Calculated properties

| crystal | symmetry | system | method | remark | result |
|---|---|---|---|---|---|
| amorphous SiO2 with fluorine, reconstructed | - | one impact of a neutral 50 eV Ar atom, normal incidence, impact parameter 0.81 Å to a topmost F and 1.47 Å to Si at 1.3 Å below the top, T = 0 K, at maximum force on the projectile | r²SCAN molecular dynamics | the total energy wasn't well conserved; one trajectory, not a mean; a learned potential made the glass | kinetic energy of the projectile 28.90 eV |
| ZrSi2 | #63 | Si-site Co, lowest-energy inequivalent site, rich limits bounded by the elemental phases or spontaneous vacancy formation, competing compounds not considered | PBEsol on r²SCAN geometries | not checked against measurements | Co impurity formation energy in the Zr-rich limit, referenced to bulk Co -0.37 eV; Co impurity formation energy in the Si-rich limit, referenced to bulk Co 0.77 eV |
| wurtzite GaN | P63mc | Tc on Ga's site, charge +2, spin 1, about C3v symmetry, nucleus: N with 1 Tc at 1.92 Å and 3 Ga at 2.03 Å, 1.92 Å from the atom with the most spin | r²SCAN on HSE06 geometries | in a test radical the isotropic part was over 25% off the all-electron value | a_iso(¹⁴N) 1.94 MHz; nitrogen-14 anisotropic hyperfine parameter (A∥ − a)/2 -1.61 MHz |
| ordered Ga0.75Al0.25P | #215 | Al-site Ta, atomically ordered alloy | r²SCAN with HSE06 band edges | - | highest thermodynamically stable charge state 2 e |
| reaction TiF4* → TiF3* + F* on Al-terminated γ-TiAl(110) precovered with 8.8 CH3 per nm² | - | slab area 1.37 × 10⁻¹⁴ cm² per cell | harmonic transition-state theory on rev-vdW-DF2 | this method missed its lab check on clean surfaces' barriers; the surface itself rearranges; the layer rearranges into a higher form than its reference, and a lower one may exist; the layer has a lower arrangement that the search missed; the barrier may be too high, as the path starts above the reactants' lowest state; the search may have missed a lower arrangement of the layer; may include a further rebuilding of the surface; the layer is metastable; may be too fast, as any rise to the separated fragments isn't counted | log10 of the forward rate constant in s⁻¹ at 200 °C -2.6; log10 of the forward rate constant in s⁻¹ at 300 °C 0.1; log10 of the forward rate constant in s⁻¹ at 400 °C 2.0 |
| gas-phase ligand exchange Cu(dmap)2 + SiH(CH3)3 → CuH(dmap) + Si(CH3)3(OCH(CH2N(CH3)2)(CH3)) | - | dmap: 1-dimethylamino-2-propoxide | PW6B95-D3(BJ)//ωB97X-D3(BJ) | not checked against measurements | ΔHr(T = 298 K) 39.4 kJ mol⁻¹ |
| wurtzite AlN | #186 | Al-site Ga neighboring a native N interstitial, charge +3, atom: N with 1 N at 1.14 Å and 1 Al at 2.30 Å, part of the defect | r2SCAN | - | net Bader charge on N in the ground state -0.15 e |
| the gas-phase oxidative addition Rh(C2H4)2(acac) + N2H4 → Rh(C2H4)2(acac)(NH2)2 | - | acac: acetylacetonate | transition-state theory with Eckart tunneling on PW6B95-D3(BJ)//ωB97X-D3(BJ) | the same calculation in ωB97M-V missed its lab check on rates; spin-contaminated; may be far slower at low pressure | decadic logarithm of the reaction rate constant in cm³ per molecule per second at 100 °C in the high-pressure limit -42.3; decadic logarithm of the reaction rate constant in cm³ per molecule per second at 200 °C in the high-pressure limit -36.3; decadic logarithm of the reaction rate constant in cm³ per molecule per second at 300 °C in the high-pressure limit -32.4; decadic logarithm of the reaction rate constant in cm³ per molecule per second at 400 °C in the high-pressure limit -29.6 |
| SiH2I2(ads) → SiH2I(ads) + I(ads) on NiSi2(111) (Si termination, Si precoverage 15.6 nm⁻²) | - | slab area 1.15 × 10⁻¹⁴ cm² per cell | harmonic transition-state theory on optB88-vdW//rev-vdW-DF2 | the same calculation in rev-vdW-DF2 missed its lab check on clean surfaces' barriers | log10 of the forward rate constant in s⁻¹ at 200 °C 8.3; log10 of the forward rate constant in s⁻¹ at 300 °C 9.0; log10 of the forward rate constant in s⁻¹ at 400 °C 9.5; base-10 logarithm of the reactive sticking coefficient at 300 °C -2.9 |
| cubic BAs | - | B-site Re | r2SCAN | - | nearest-neighbor Re-As distance (charge state 0) 2.27 Å; Re off-site displacement, q = 0 0.03 Å |
| the aqueous cleavage of the Zn-Se bond of Zn(OH)(H2O)2-SeH (a cluster model of ZnSe) by HCl | - | 3 further explicit waters, etchant at 1 mol/L, its parts already together, a path on which the metal first binds the new group | PBE0-D3(BJ)/SMD//B3LYP-D4 | this method missed its lab check; the metal has fewer neighbors than in many solids, so may react far more easily than its film; the metal may hold too few waters; ωB97M-V's barriers on metals are below measured ones | ΔG‡ at 25 °C (maximum rise in G from the reactants or any prior minimum) 57.2 kJ mol⁻¹; log10 k (Eyring, per bond, k in s⁻¹, 25 °C, 1 M preassociated etchant) 2.8 |
| Ga-Zn-O in the amorphous phase (Ga:Zn at. ratio 5:1) | - | O atom (bonded to 3 Ga; 3.92 Å from the defect) at interstitial H (charge -1; as H on metal; nearest metals Ga at 1.6 Å, Ga at 1.6 Å, Ga at 2.9 Å, Ga at 3.0 Å and Ga at 3.3 Å) | r2SCAN | not checked against measurements; a learned potential made the glass; usually not the lowest form at this charge; without the cell's charged background, about 0.2 eV higher per unit of positive charge; with the core hole its sign may differ | initial-state O 1s core-level shift (CLS) from the mean O binding energy in the defect-free film -0.07 eV; initial-state contribution to the O 1s binding energy shift, referenced to the same atom with no defect present 0.01 eV |
| the reaction NH2* → NH* + H* on Ir(100) | - | - | optB88-vdW//rev-vdW-DF2 | the same calculation in rev-vdW-DF2 missed its lab check | activation energy (Ea) relative to the adsorbed reactant state 1.30 eV |
| amorphous InGaZnO_x (In/Ga/Zn molar ratio 1/3/6) | - | Ga atom (neighbours O at 1.83, 1.86 and 1.92 Å; H at 1.59 Å; nearest metal Zn at 3.02 Å; 1.59 Å from the defect) at an O vacancy holding one H (charge 0; as H on metal; the missing O was bonded to 2 Ga and 2 Zn; nearest metals Ga at 1.8 Å, Ga at 2.1 Å, Zn at 2.5 Å, Zn at 2.9 Å and Zn at 2.9 Å) | HSE06 on r²SCAN geometries | not checked against measurements; a learned potential made the glass; this method's Ga and In couplings were 30 to 70% too small in two measured radicals; the isotropic part lacks core polarization; this form is never the stable one in HSE06 | ⁶⁹Ga Fermi-contact hyperfine constant 202 MHz; ⁶⁹Ga principal hyperfine coupling (smallest in magnitude) 192 MHz; intermediate-magnitude ⁶⁹Ga A-tensor principal component 192 MHz; ⁶⁹Ga HFC tensor principal value of greatest magnitude 220 MHz |
| Cu | #225 | Ir_Cu + O_i defect complex, supercell of 108 sites, pair distance 4.07 Å, 1 shared host neighbour, O with 6 neighbouring Cu | r2SCAN | - | nearest O–Cu separation 1.95 Å |
| amorphous Ga2O3 | - | Ga atom (with a share of the trapped electrons; neighbours O at 1.89, 2.02, 2.10 and 2.10 Å; nearest metal Ga at 2.54 Å; 1.51 Å from the defect) at an O vacancy holding one H (charge -1; as H on metal; the missing O was bonded to 3 Ga; nearest metals Ga at 1.4 Å, Ga at 1.5 Å, Ga at 2.6 Å, Ga at 2.8 Å and Ga at 3.4 Å) | r²SCAN ΔSCF | not checked against measurements; a learned potential made the glass; the structure isn't a minimum in HSE06; metals trap two of the electrons; without the cell's charged background, about 0.2 eV higher per unit of positive charge | ΔBE(Ga 2p) relative to the Ga mean in the defect-free film -0.49 eV |
| an N vacancy near the interface of Si3N4 on the polar faces of GaN | - | 2.2 Å into the amorphous Si3N4 from interface 2, the N face, (000-1), of GaN against Si3N4, at a site bonded to 3 Si | HSE06 | one site in one model; a nearby site is lower; a lower state of another sort isn't counted; its rebonding leaves an atom further out short of a bond; not converged with the cell's size; this method missed its lab check | spacing of the (q/q−1) and (q+1/q) charge transition levels, U_eff = ε(q/q−1) − ε(q+1/q), at q = +2 -0.60 eV |
| N2O on chlorinated r-TiO2(110) with terminal and bridging Cl densities of 2.6 and 2.6 nm⁻² | - | adsorbed as the whole molecule, 0.87 per square nanometre | r²SCAN+rVV10 | - | substrate deformation energy E_def,sub 0.09 eV; energy cost of distorting the adsorbate from its free geometry to its adsorbed geometry 0.01 eV; interaction energy of the deformed adsorbate and surface -0.71 eV; adsorption energy contribution from nonlocal vdW correlation -0.22 eV; change in zero-point vibrational energy on adsorption 0.04 eV; highest harmonic wavenumber of the adsorbate 2391 cm-1 |
| (0001)-oriented beta-Si3N4 with surface concentrations of 6.0 NH2/nm2 and 6.0 NH/nm2 | - | reaction N-H* + InCp → N-In* + CpH (first ligand exchange), simulation box cross-sectional area: 1.50 nm2 | HSE06-D3(BJ)//r²SCAN+rVV10 | not checked against measurements | pre-reaction adsorption energy (negative = energetically favorable) -0.53 eV; E_rxn (non-interacting reactants to non-interacting products) 0.80 eV; final-state energy with the by-product desorbed, referenced to the isolated reactants (best site found) 0.69 eV; ΔE_rxn from separated reactants to products still adsorbed on the surface 0.31 eV; gaseous product desorption energy 0.49 eV |
| gaseous GeCl4(NH3) | - | name: amminetetrachlorogermanium | binary-encounter-Bethe (BEB) theory on G0W0 levels//ωB97X-D3(BJ) | not checked against measurements | total ionization cross section at an incident electron energy of 12 eV 0.290 Å²; total ionization cross section at an incident electron energy of 15 eV 2.97 Å²; total ionization cross section at an incident electron energy of 20 eV 7.80 Å²; total ionization cross section at an incident electron energy of 30 eV 14.3 Å²; total ionization cross section at an incident electron energy of 50 eV 19.4 Å²; total ionization cross section at an incident electron energy of 70 eV 20.1 Å² |
| rock salt MgO | - | Mg-site Pb, charge state +1, S = 1/2, approximately Oh symmetry | HSE06 | - | combined contribution of all magnesium atoms to the net spin magnetisation 0.02 electrons; combined contribution of all oxygen atoms to the net spin magnetisation 0.68 electrons; combined contribution of all lead atoms to the net spin magnetisation 0.29 electrons |
| surface reaction RuO(OH)_ads → RuO2_ads + H_ads on RuAl(110), Al/Ru termination | - | - | RPBE//rev-vdW-DF2 | this method puts whole depositions too far uphill | ΔE_rxn (species adsorbed separately) 0.03 eV |
| monoclinic ZrO2 | #14 | Zr-site Ru, charge 0, spin 1, about C1 symmetry, nucleus: Zr with 7 O at 2.05 to 2.26 Å, 3.17 Å from the atom with the most spin | r²SCAN on HSE06 geometries | hardly checked against measurements for such a metal; the isotropic part lacks core polarization; in a test radical the isotropic part was over 25% off the all-electron value | Zr-91 spin-dipolar hyperfine constant A_dip (A∥ = A_iso + 2A_dip) -1.02 MHz |
| reaction MoO2(acac)2* → MoO2(CH3C(O)CHC(CH2)O)(acac)* + H* on Mo(321) precovered with 1.2 acac per nm² | - | 1.67 nm² cell, acac: acetylacetonate | rev-vdW-DF2 | - | C–H distance in the transition state, breaking bond 1.48 Å; ν‡ (magnitude of the imaginary frequency, fixed slab) 983 cm-1; q_Bader(ads) at the TS -2.85 e; ZPVE correction to the forward barrier height -0.13 eV |